SrN6 (Fddd) (at 2.5 GPa) was studied in PBEsol, where its volume per atom equals 13.8 Å³ per atom.
AlCuPt2 (P4/mmm) was studied in SevenNet-0 (machine-learned potential), where its heat of formation equals -0.70 eV atom⁻¹.
InSnSb (P3m1) was studied in SevenNet-l3i5 (machine-learned potential), where its shear modulus (VRH average) equals 10.58 GPa, its modulus of elasticity (Hill average) equals 28.33 GPa, its elastic stiffness constant C11 equals 45.32 GPa, its elastic stiffness constant C12 equals 20.39 GPa, its elastic stiffness constant C13 equals 24.81 GPa and its elastic stiffness constant C33 equals 34.97 GPa.
CuMgP (P-62m) was studied in PBEsol, where its volume per atom equals 14.4 Å³ per atom.
Within r2SCAN, AuPtLaMg (R3m) is found to have a heat of formation of -0.94 eV atom⁻¹.
Within r2SCAN, InGa3P4 (R3m) (on the lattice of InGa3As4) is found to have a mean nearest-neighbour (NN) spacing of 2.464 angstrom and an avg. NN distance at the P site (4 neighbors) of 2.505 angstrom.
Mo3W (Cmmm) was studied in HSE06 (remark: without LO-TO splitting), where its highest Γ-point phonon frequency equals 267 cm⁻¹.
InVO2 (R-3m) was studied in LDA, where its near-Fermi-level density of states (DOS, window half-width ≈ 0.2 eV) equals 0.764 states/eV per atom, its ⟨v_F⟩ equals 2.501 10⁵ m/s and its largest atomic spin magnetic moment equals 0.000 μB.
ZnZr3N (Pm-3m) (constrained to the Ti3ZnN lattice) was studied in WC, where its near-Fermi-level density of states (DOS, window half-width ≈ 0.2 eV) equals 0.460 states/eV per atom.
Within optB88-vdW, Li5YF8 (I-4m2) is found to have a calculated direct band gap of 8.059 eV.
Within r2SCAN, MgBaAsBr (P4/nmm) is found to have a volume per atom of 29.5 Å³ per atom.
Within PBEsol, Au2SrBa4S7O (Cm) is found to have a calculated band-gap energy of 0.21 eV.